When Sn4S7O (R3m) is calculated with hybrid DFT (HSE06), the formation energy from the elements is -0.52 eV per atom.